* Au (space group Fm-3m, no. 225), platinum on a lattice site: RPBE + defect scattering theory (remark: spin-orbit coupling would change it) Δρ_0/c in the dilute limit 0.686 μΩ cm per at.%
* TiN (100), bare, reaction [C4H9S]* + WF6 → F* + [C4H9S]WF5 at a full inhibitor layer of butanethiol (bound by BuSH → C4H9S* + ½ H2; 5.6 per nm²), 1.78 nm² surface unit cell: optB88-vdW//r²SCAN+rVV10 (remark: not checked against measurements; from a constrained structure, not a true saddle; the constraint may raise the top; the reference layer relaxed to a lower form; the top may be a constrained point on the way into the layer) E_TS relative to the separated reactants 1.23 eV